bare TiN(100) slab, reaction MoF6 → MoF5* + F* at a full inhibitor layer of 3-hexyne (bound by hexyne → C6H9* + ½ H2; 2.8 per nm²), less one molecule per cell,, lateral cell area 1.78 nm², under 10 Pa of gas
functional: transition-state theory on r2SCAN+rVV10
remark: not checked against measurements; an unconfirmed saddle; its electronic state is in doubt; with estimated vibrations
lg(r_net / s⁻¹) per site, competing pathways excluded, T = 250 °C: 4.2
lg(r_net / s⁻¹) per site, competing pathways excluded, T = 400 °C: 4.1
lg(r_net / s⁻¹) per site, competing pathways excluded, T = 550 °C: 4.1

pristine Co(0001), ordered monolayer of the thiol C11H24OS (R-SH → RS* + ½ H2, R = 11-hydroxyundecyl), grafting density 5.44 molecules/nm², 2 per simulation cell
functional: rev-vdW-DF2
remark: this kind of calculation missed its lab check; such changes were mostly too negative
work function difference (coated minus uncoated): -1.98 eV

initially bare anatase TiO2(101), after adsorbing 3.4 HF per nm², 1.16 nm² cell
functional: r2SCAN+rVV10
remark: a rebuilt layer, which a real surface needn't reach
q_Ti from Bader analysis before modification, averaged over surface Ti that will bond to 1 added F: 2.31 e
mean QTAIM (Bader) atomic charge of surface Ti in the modified surface, 1 added F attached: 2.40 e
initial mean bond distance to back-bonded O neighbors, intact bonds, for surface Ti that takes up 1 added F: 1.941 angstrom
average length of the unbroken Ti–O back bonds after surface modification, for surface Ti atoms with 1 added F attached: 1.965 angstrom

CH₂NH(ads) → CHNH(ads) + H(ads) on CoSi₂(110) with mixed Co/Si termination
functional: harmonic transition-state theory on rev-vdW-DF2
remark: this method missed its lab check on barriers
log10 of the rate constant of the forward reaction in s⁻¹ at 200 °C: 7.8
log10 of the rate constant of the forward reaction in s⁻¹ at 300 °C: 8.6
log10 of the rate constant of the forward reaction in s⁻¹ at 400 °C: 9.3
log₁₀(k_−1/s⁻¹), reverse step, per site with θ = 1 for each reacting adsorbate, T = 300 °C: 10.0
log10 of the reactive uptake coefficient per gas-surface collision at T = 300 °C: 0.0

amorphous SiO₂ film surface with an areal OH density of 4.1/nm², reaction OH* + HCOOH → O2CH* + H2O, surface cell area 1.45 nm²
functional: optB88-vdW//r2SCAN+rVV10
remark: r2SCAN+rVV10 missed its lab check on barriers; a higher saddle may lie on the way; an unconfirmed saddle; one patch of a glass that a learned potential made; other bonds change too; the slab has a lower form
activation energy Ea referenced to the adsorbed state: 0.98 eV
energy of the transition state with respect to the separated reactants: 0.04 eV

bare Pt(111) surface, reaction HfCl4 → HfCl3* + Cl* at a full inhibitor layer of trimethoxy(propyl)silane (bound by Si(nPr)(OMe)3 → SiC6H15O3* + ½ H2; 1.8 per nm²), surface cell area 1.67 nm²
functional: rev-vdW-DF2//r2SCAN+rVV10
remark: not checked against measurements
reaction energy from the separated reactants to the adsorbed products: -0.84 eV

vacancy-compensated Mg-doped Pca2₁ ZrO₂, Mg on 3.12% of cation sites and vacancies on 1.56% of O sites, film orientation (001), biaxial strain 0%, one Zr₃₁MgO₆₃ SQS, switching path: uniform, polar ↔ spacer layer swap
functional: DFT (LDA)
remark: not checked against measurements
switching barrier Eb: 39.4 meV per formula unit
energy of the switched state relative to the initial state, with the dopant sites unchanged: 20.7 meV per formula unit
half of the polarisation reversal 2P_s along the c-axis: 52.0 μC/cm2

α-Al₂O₃, C_Al–C_Al center, charge -2, atom: O with 3 Al at 1.74 to 1.82 Å, 2.0 Å from the defect
functional: HSE06 ΔSCF on r2SCAN geometries
remark: such values missed their lab check
O 1s XPS chemical shift relative to the defect-free host: -2.05 eV